Simulation summary

monoclinic Sn$_8$Pb$_2$Se$_5$Te$_5$ in Cm, (001) plane strained biaxially by -1.6% by GGA-PBEsol => volume 28.6 Å³/atom